{"formula": "(11-20)-oriented NbZrHfN3 surface", "sg": "P3m1, trigonal", "case": "9.6 Å thick film", "xc": "MACE-MPA-0 (machine-learned potential)", "specific surface energy [J m⁻²]": 2.15}
{"formula": "HfTiN", "sg": "Cmmm", "case": "(100) surface, 10.4 Å film", "xc": "RPBE", "remark": "doubtful: it includes the strain energy of another functional's geometry", "specific surface energy [J m⁻²]": 1.88}
{"formula": "L12 LaTl3", "sg": "Pm-3m", "case": "(111) surface, 11.1 Å film", "xc": "DFT-PBEsol", "specific surface energy [J m⁻²]": 0.71}
{"formula": "dicopper tin trisulfide (Cu2SnS3)", "sg": "Cc, monoclinic", "case": "(010) face, 5.6 Å thick film", "xc": "DFT (r2SCAN)", "remark": "doubtful: it includes the strain energy of another functional's geometry", "specific surface energy [J m⁻²]": 0.49}
{"formula": "(110)-oriented B2 RhSc surface", "case": "9.0 Å thick film", "xc": "MACE-MPA-0 (machine-learned potential)", "specific surface energy [J m⁻²]": 1.51}
{"formula": "(100)-oriented ordered InTe0.5S0.5 surface", "sg": "Pmn21, orthorhombic", "case": "8.4 Å thick film", "xc": "PW91", "remark": "doubtful: it includes the strain energy of another functional's geometry", "specific surface energy [J m⁻²]": 0.02}
{"formula": "Pt3Se4Te2", "sg": "C2/m", "case": "(010) surface, 5.8 Å film", "xc": "r2SCAN+rVV10", "remark": "doubtful: it includes the strain energy of another functional's geometry", "specific surface energy [J m⁻²]": 1.05}
{"formula": "(010)-oriented ordered Zr0.5Ti0.5Si surface", "sg": "Pmn21, orthorhombic", "case": "20.1 Å thick film", "xc": "DFT-PBEsol", "specific surface energy [J m⁻²]": 2.69}
{"formula": "(11-20)-oriented Nb2CO surface", "sg": "P-6m2, hexagonal", "case": "4.5 Å thick film", "xc": "SevenNet-0 (machine-learned potential)", "specific surface energy [J m⁻²]": 1.63}
{"formula": "lead fluoride (PbF2)", "sg": "P212121, orthorhombic", "case": "(001) face, 16.1 Å thick film", "xc": "DFT-PBE", "remark": "doubtful: it includes the strain energy of another functional's geometry", "specific surface energy [J m⁻²]": 0.28}
{"formula": "(100)-oriented NbTi5N6 surface", "sg": "C2/m, monoclinic", "case": "4.5 Å thick film", "xc": "DFT (r2SCAN)", "remark": "doubtful: it includes the strain energy of another functional's geometry", "specific surface energy [J m⁻²]": 2.99}
{"formula": "(11-20)-oriented ordered AlP0.2As0.8 surface", "sg": "R3m, rhombohedral", "case": "8.0 Å thick film", "xc": "PBE+D3(BJ)", "remark": "doubtful: it includes the strain energy of another functional's geometry", "specific surface energy [J m⁻²]": 0.98}
{"formula": "(11-20)-oriented YLa surface", "sg": "P-6m2, hexagonal", "case": "5.3 Å thick film", "xc": "DFT-PBE", "remark": "doubtful: it includes the strain energy of another functional's geometry", "specific surface energy [J m⁻²]": 0.82}
{"formula": "zinc telluride (ZnTe)", "sg": "F-43m, cubic", "case": "(110) face, 6.4 Å thick film", "experimental value": "surface energy = 0.56 J/m² ((110) face, fracture energy, fracture experiments)", "xc": "PET-OMAD-S (machine-learned potential)", "specific surface energy [J m⁻²]": 0.34}
{"formula": "PdSe2", "sg": "Pa-3", "case": "(001) surface, 6.2 Å film", "xc": "DFT-PBEsol", "specific surface energy [J m⁻²]": 0.32}
{"formula": "(111)-oriented β-Pd3Mg surface", "sg": "Pm-3m, cubic", "case": "6.8 Å thick film", "xc": "WC", "remark": "doubtful: it includes the strain energy of another functional's geometry", "specific surface energy [J m⁻²]": 1.51}
{"formula": "(111)-oriented L12 NiPt3 surface", "case": "4.5 Å thick film", "xc": "SevenNet-0 (machine-learned potential)", "remark": "not the ground state", "specific surface energy [J m⁻²]": 1.52}
{"formula": "(11-20)-oriented CuAl surface", "sg": "P-6m2, hexagonal", "case": "9.8 Å thick film", "xc": "DFT-PBE", "specific surface energy [J m⁻²]": 1.08}
{"formula": "(010)-oriented ordered W0.25Mo0.75 surface", "sg": "Cmmm, orthorhombic", "case": "11.1 Å thick film", "xc": "EAM (force field)", "specific surface energy [J m⁻²]": 2.27}
{"formula": "(001)-oriented PdPtSe2S2 surface", "sg": "P21/c, monoclinic", "case": "11.3 Å thick film", "xc": "TPSS", "remark": "doubtful: it includes the strain energy of another functional's geometry", "specific surface energy [J m⁻²]": 0.54}
{"formula": "(001)-oriented Cu2Co3 surface", "sg": "Immm, orthorhombic", "case": "18.2 Å thick film", "xc": "SevenNet-l3i5 (machine-learned potential)", "specific surface energy [J m⁻²]": 2.95}
{"formula": "(110)-oriented AlPdHf surface", "sg": "F-43m, cubic", "case": "4.3 Å thick film", "xc": "DFT-PBEsol", "specific surface energy [J m⁻²]": 1.76}
{"formula": "(110)-oriented half-Heusler PtTiGe surface", "case": "4.2 Å thick film", "xc": "DFT-PBE", "specific surface energy [J m⁻²]": 1.72}
{"formula": "(11-20)-oriented ordered HgSe0.5Te0.5 surface", "sg": "P3m1, trigonal", "case": "4.6 Å thick film", "xc": "DFT-PBE", "specific surface energy [J m⁻²]": 0.05}